Q: What does SevenNet-0 (machine-learned potential) give for CaRhCoSnSi in Imm2?
A: The volume is 18.7 Å³ per atom.